r²SCAN run on Cu1 Sr1 Zn1 (space group P-62m) finished: average DOS within approximately ±0.4 eV of the Fermi level = 0.561 states/eV per atom